formula	symmetry	functional	remark	result
NaSrHg	I4/mmm	r²SCAN+rVV10	-	formation energy per atom -0.35 eV atom⁻¹
Ag₁₆Cu₈OsO₄(PO₄)₇ (012)	P1	DFT (r2SCAN)	perhaps lowered by a distortion	surface formation energy 0.51 J/m^2
Na₄F₃	R3̄m	DFT (r2SCAN)	-	modulus of elasticity in shear 14 GPa; elastic modulus (E) 37 GPa
SrAuAs	P6₃/mmc	r²SCAN+rVV10	-	volume 24.3 Å^3/atom